DFT results

cation-ordered rock-salt Li<sub>3</sub>NbO<sub>4</sub>, point defect Sn<sub>Nb</sub>, on 1 of 4 sublattice sites by PBEsol -> substitution energy E<sub>sub</sub> 6.65 eV
D03 Fe<sub>3</sub>Ga, point defect Cu<sub>Fe</sub> (next to 8 Fe), on 1 of 24 sublattice sites by r2SCAN (remark: doubtful) -> total magnetic moment per cell 58.82 μB
AsNV<sub>2</sub> in P6<sub>3</sub>/mmc by r²SCAN-L -> mean density of states in a window of roughly ±0.2 eV centred on E<sub>F</sub> 0.813 states/eV per atom
AuHgRbS<sub>2</sub> in P-1, point defect Se<sub>S</sub>, on 1 of 12 sublattice sites by PBEsol -> calculated widest DOS gap near the Fermi level E<sub>F</sub> 1.407 eV, calculated E<sub>gap</sub> (HOMO-LUMO) 1.407 eV